{"formula": "LaVI5O16", "sg": "P21/c", "xc": "SCAN", "ΔH_f [eV/atom]": -1.10}
{"formula": "antiferroelectric orthorhombic HfPbO3", "xc": "BEEF-vdW", "ΔH_f [eV/atom]": -2.56}